Calculated properties

| crystal | symmetry | system | functional | remark | vacuum work function [eV] |
|---|---|---|---|---|---|
| TiNi8 | I4/mmm | (101) surface, 12.7 Å film | DFT-r2SCAN | - | 4.62 |
| Ti6CuTe2 | P-62m | (10-10) surface, 12.2 Å film | DFT (LDA) | - | 3.72 |
| Pd5Pt2Fe2 (010) | C2/m, #12 | 5.7 Å slab | DFT-HSE06 | doubtful: the cells may be in different spin or electronic states, so their differences needn't come from the stated change | 4.81 |
| NiMoB2 (110) | P21/m, #11 | 11.6 Å slab | mBEEF | - | 4.86 |
| Rh2YB2C (100) | I4/mmm, #139 | 9.4 Å slab | rev-vdW-DF2 | - | 4.52 |
| Ba3Pb5 | Cmcm | (110) surface, 14.0 Å film | SG4 | - | 2.79 |
| YSi2 | - | (10-11) film, about 8 Å thick, with Ge for the outermost Si | DFT-r2SCAN | - | 4.03 |
| GaRh2CaGe (100) | P4/nmm, #129 | 8.3 Å slab | DFT-HSE06 | - | 3.90 |
| Ta2NbWC2 | P3m1 | (11-20) surface, 7.7 Å film | vdW-DF3-opt2 | - | 4.03 |
| Y3Si (010) | Pnma, #62 | 13.6 Å slab | DFT-PBEsol | - | 2.97 |
| NiPt3O8 | - | V_{Pt} (q = 0) in a sheet, 36-atom supercell | DFT-PBEsol | - | 7.10 |
| ordered AlP0.5As0.5 (11-20) | R-3m, #166 | 7.2 Å slab | DFT-PBEsol | - | 4.89 |
| Hf3O (11-20) | P6322, #182 | 13.8 Å slab | r2SCAN+D3(BJ) | - | 3.44 |
| AuBaO2 (11-20) | P63/mmc, #194 | 10.5 Å slab | DFT-HSE06 | - | 4.82 |
| Sc2Co2Si | Immm | (100) surface, 3.8 Å film | DFT (LDA) | - | 3.80 |
| Nb2TiSnS8 | Cm, #8 | two-dimensional crystal, 2-layer slab | DFT-r2SCAN | - | 5.93 |
| CoCr2C (100) | Pnma, #62 | 7.7 Å slab | DFT (LDA) | doubtful | 5.10 |
| Ba3Ga2 | - | (110) film, about 12 Å thick, with Sr for the outermost Ba | DFT-r2SCAN | - | 2.44 |
| Ag6Au8Pt (10-11) | R-3, #148 | 11.7 Å slab | v2-sregTM | - | 4.57 |
| SnGa3Pd (010) | P21/m, #11 | 7.8 Å slab | HSEsol | - | 4.29 |
| La2PtAl | R3m | (11-20) surface, 6.8 Å film | optPBE-vdW | - | 3.47 |
| Al5Si (10-10) | P-62m, #189 | 4.2 Å slab | DFT-HSE06 | - | 4.15 |
| La5SnTe4 | I4/m | (110) surface, 14.4 Å film | r2SCAN+SOC | - | 2.61 |
| Pd3Au4 | Immm | (010) surface, 3.9 Å film | optB88-vdW | - | 5.57 |